formula  symmetry  system  method  remark  ΔE_sub [eV]
strontium metasilicate  Pm-3m, cubic  zirconium replacing strontium, 1-in-8 replacement  PBEsol  -  4.6
orthorhombic SiSe2  Ibam  Mo substituting for Si, 1 in 12  r2SCAN  doubtful: it includes the strain energy of another functional's geometry  1.7
HfTiGa2  P4/mmm, tetragonal  scandium replacing hafnium, 1-in-8 replacement  HSE06  -  -0.2
Pd6Ge2Sb  P31m, trigonal  aluminum replacing antimony, 1-in-6 replacement  r2SCAN  doubtful  -1.5
Pd9AgSn2  P4/mmm, tetragonal  copper replacing palladium (site 2 of 4), 1-in-18 replacement  optB88-vdW  doubtful: it includes the strain energy of another functional's geometry  0.2
Ca3Ni2Ga3  P21/m, monoclinic  scandium replacing calcium (9-fold site), 1-in-12 replacement  r2SCAN+SOC  doubtful: it includes the strain energy of another functional's geometry  -0.3
beta-bismuth niobate  -  sulfur replacing oxygen (site 6 of 8), 1-in-16 replacement  r2SCAN  -  3.4
cadmium diarsenide  I4122, tetragonal  palladium replacing arsenic, 1-in-16 replacement  r2SCAN  -  1.5
Mg3VRh4  R-3m  Au substituting for Rh (next to 7 Mg, 6 Rh and 1 V), 1 in 16  rev-vdW-DF2  doubtful: it includes the strain energy of another functional's geometry  0.1
γ-gallium(II) selenide  -  tellurium replacing selenium (site 2 of 2), 1-in-14 replacement  LDA  doubtful: it includes the strain energy of another functional's geometry  0.6
NbSi4C5  I-4m2, tetragonal  nitrogen replacing carbon (site 2 of 3), 1-in-25 replacement  PBEsol  -  -1.2
Fe7B3  P63mc  C substituting for B, 1 in 12  HSE06  doubtful: it includes the strain energy of another functional's geometry  1.4
wurtz-stannite Cu2HgSiS4  -  tellurium replacing silicon, 1-in-4 replacement  HSE06  -  4.0
MgZn5S4Se2  Cm, monoclinic  copper replacing zinc (site 4 of 5), 1-in-10 replacement  r2SCAN  -  1.8
Cr2Se2ClI  Pmm2, orthorhombic  bromine replacing iodine, 1-in-4 replacement  LDA  doubtful: it includes the strain energy of another functional's geometry  -0.5
In5Ga3P8  P1  Pb substituting for In (site 1 of 5), 1 in 10  HSE06  -  2.0
Ga3AlAs2Sb2  Pm, monoclinic  lead replacing gallium (site 3 of 3), 1-in-12 replacement  r2SCAN  doubtful  1.6
Ti7WC6N2  Pm  Hf substituting for Ti (site 1 of 7), 1 in 14  HSE06  -  0.5
ZrPt5As  P4/mmm  Sn substituting for As, 1 in 4  PET-OMat-S (machine-learned potential)  -  -0.3
BaH5O3Cl  P4/nmm  Lu substituting for Ba, 1 in 4  r2SCAN+D3(BJ)  -  3.6
Mo3Al8  C2/m, monoclinic  gold replacing aluminum (site 4 of 4), 1-in-24 replacement  HSE06  -  2.0
Sn4SbAs2  I-42m, tetragonal  indium replacing antimony, 1-in-5 replacement  r2SCAN  -  -0.3
strontium peroxide  Cmcm, orthorhombic  lanthanum replacing strontium, 1-in-12 replacement  HSE06  doubtful: it includes the strain energy of another functional's geometry  -1.8
CaAuAs  P31m, trigonal  silicon replacing arsenic (next to 3 Au and 6 Ca), 1-in-9 replacement  PBEsol  -  0.7